Calculated properties

We ran HSE06 on Cd6SSeTe4 (space group P3m1, No. 156) and found that its theoretical maximum gap around the Fermi energy is 1.083 eV and its theoretical occupied-unoccupied gap is 1.083 eV.
We ran DD-r2SCANH on a vanadium-on-Ag substitution in 2H delafossite AgAlO2 (1 of 8 replaced) (remark: doubtful: the run may have ended in a false, metastable or unconverged electronic or spin state) and found that its theoretical maximum gap around the Fermi energy is 0.778 eV, its net magnetic moment of the simulation cell (spin only) is 2 μ_B and its maximum atom-resolved spin moment is 2.308 μ_B. In experiments on undoped AgAlO2 (orthorhombic β, Pna21), the band gap is 2.95 eV.
We ran HSE06 on Va_Cd^× (next to 1 Se and 3 Te) in Cd3Hg2Se2Te3 (space group Cm, No. 8) (30-atom simulation cell) and found that its theoretical maximum gap around the Fermi energy is 0.759 eV and its theoretical occupied-unoccupied gap is 0.000 eV.
We ran TASK on In4GaAl3P8 (space group Pm) and found that its theoretical maximum gap around the Fermi energy is 2.019 eV and its theoretical occupied-unoccupied gap is 2.019 eV.
When GaAl4N2P3 (space group I-4m2) is calculated with r²SCAN, the theoretical maximum gap around the Fermi energy is 0.229 eV and the theoretical occupied-unoccupied gap is 0.229 eV.
We ran HSE06 on Br6LaRbTl2 (space group R3, No. 146) and found that its theoretical maximum gap around the Fermi energy is 4.849 eV and its theoretical occupied-unoccupied gap is 4.849 eV.
We ran SCAN+rVV10 on InAl3P4 (space group Cm) and found that its theoretical maximum gap around the Fermi energy is 1.970 eV and its theoretical occupied-unoccupied gap is 1.970 eV.
When Te substituting for As (next to 1 Al and 3 Ga) in Ga3Al2PAs4 (space group Cm) (1 in 12) is calculated with TASK, the theoretical maximum gap around the Fermi energy is 2.102 eV and the theoretical occupied-unoccupied gap is 0.000 eV.
We ran r²SCAN on Va_Se^× (site 4 of 4) in Mg2Pb5Se7 (space group P-1, No. 2) (28-atom simulation cell) and found that its theoretical maximum gap around the Fermi energy is 0.521 eV and its theoretical occupied-unoccupied gap is 0.521 eV.
We ran vdW-DF2 on Va_K^× in AlKS2 (space group C2/c, No. 15) (32-atom simulation cell) and found that its theoretical maximum gap around the Fermi energy is 3.559 eV and its theoretical occupied-unoccupied gap is 0.000 eV.
When Be_Si (site 1 of 2) in kyanite (Al2O5Si) (space group P-1, No. 2) (1 of 4 replaced) is calculated with HSE06, the theoretical maximum gap around the Fermi energy is 5.788 eV, the theoretical occupied-unoccupied gap is 0.335 eV, the net magnetic moment of the simulation cell (spin only) is 2 μ_B and the maximum atom-resolved spin moment is 0.647 μ_B. In experiments on undoped Al2O5Si (kyanite, P-1), the band gap is 9.4 eV (300 K, normal-incidence specular reflectance).
When Sn2Bi10Se9O12 (space group Amm2) (middle pair) is calculated with r²SCAN, the theoretical maximum gap around the Fermi energy is 0.772 eV and the theoretical occupied-unoccupied gap is 0.772 eV.